Simulation summary

Calculations on a surface Zr atom (bonded to 6 O, and to O of the adsorbate; 1.1 Å below the adsorbate-free surface's top heavy atom) beside reacted acetic acid (split into C2H3O2 (on Zr) and H (on O)) on hydroxylated (001) surface of monoclinic ZrO2 with 7.5 bridging OH groups per nm² (adsorbate coverage of 0.93 per nm²) with r²SCAN on r²SCAN+rVV10 geometries (remark: other products may be lower) yield a ground-state QTAIM charge of Zr of 2.69 e and a Bader charge on Zr in the core-hole state, including the charge of the hole of 2.75 e.